CO$_2$/porous h-BN (one molecule, free-standing monolayer, one six-atom ring removed, one H on each of the 6 pore-edge atoms), at the vdW adsorption minimum / r2SCAN+rVV10 (remark: the molecule can also react with the sheet) / minimum distance between C of the molecule and B of the sheet: 3.37 Å / minimum distance between C of the molecule and N of the sheet: 3.27 Å / longest C-O bond length in the molecule: 1.170 Å / maximum displacement of the membrane atoms: 0.44 Å / total spin magnetic moment: 0.00 Bohr magnetons